DFT results

Task: estimate the r²SCAN with spin–orbit coupling result for HISSr (P6₃mc, #186).
Answer: magnitude of the valence-band spin splitting 0.00 meV and conduction-band spin splitting Δ_c 0.00 meV

Task: estimate the r²SCAN with spin–orbit coupling result for SrPdF6 (R-3).
Answer: magnitude of the valence-band spin splitting 0.00 meV, coefficient α of the SOC-induced valence-band spin splitting 0.00 eV Å, conduction-band spin splitting Δ_c 0.00 meV and conduction band spin splitting parameter α_c 0.00 eV Å

Q: What does r²SCAN with spin–orbit coupling give for Ag3VO4 (P-43n)?
A: The magnitude of the valence-band spin splitting is 0.00 meV, the coefficient α of the SOC-induced valence-band spin splitting is 0.08 eV Å and the conduction-band spin splitting Δ_c is 0.00 meV.

Task: estimate the r²SCAN with spin–orbit coupling result for SrIn2Se4 (Cccm).
Answer: magnitude of the valence-band spin splitting 0.00 meV, coefficient α of the SOC-induced valence-band spin splitting 0.00 eV Å, conduction-band spin splitting Δ_c 0.00 meV and conduction band spin splitting parameter α_c 0.00 eV Å

Q: What does r²SCAN with spin–orbit coupling give for CsKPdH2 (I4mm)?
A: The magnitude of the valence-band spin splitting is 0.00 meV and the conduction-band spin splitting Δ_c is 16 meV.

Task: estimate the r²SCAN with spin–orbit coupling result for Al₂BaGeO₆ (C2/c, #15).
Answer: magnitude of the valence-band spin splitting 0.00 meV, coefficient α of the SOC-induced valence-band spin splitting 0.00 eV Å, conduction-band spin splitting Δ_c 0.00 meV and conduction band spin splitting parameter α_c 0.00 eV Å

Task: estimate the r²SCAN with spin–orbit coupling result for Y5O4(TeO3)2Cl3 (C2/m).
Answer: magnitude of the valence-band spin splitting 0.00 meV, coefficient α of the SOC-induced valence-band spin splitting 0.00 eV Å, conduction-band spin splitting Δ_c 0.00 meV and conduction band spin splitting parameter α_c 0.00 eV Å

Task: estimate the r²SCAN with spin–orbit coupling result for Na10CaSi12 (I-43m).
Answer: magnitude of the valence-band spin splitting 0.00 meV and conduction-band spin splitting Δ_c 0.00 meV